Computed values

1. AlIrRhZn (F-43m): optB88-vdW enthalpy of formation -0.7 eV atom⁻¹
2. CdGeRu3Si (I4/mmm): rev-vdW-DF2 (remark: doubtful: it includes the strain energy of another functional's geometry) enthalpy of formation -0.1 eV atom⁻¹